Simulation summary

Compound; Symmetry; Functional; Remark; Energy of formation [eV per atom]
orthorhombic BaSrZr2O6; Cmmm; LDA; doubtful: it includes the strain energy of another functional's geometry; -3.7